First-principles data

Crystal	Symmetry	Case	Functional	Upper cut-off frequency enclosing 50% of the integrated spectral thermal conductivity κ(ω) for 100 nm grains [cm^-1]	Upper cut-off frequency enclosing 90% of the integrated spectral thermal conductivity κ(ω) for 100 nm grains [cm^-1]
MnAsSe₄	C2/m	temperature: 600 K	r²SCAN+rVV10	65	122
AlPTe4	P-42c	at 300 K	r²SCAN+rVV10	28	110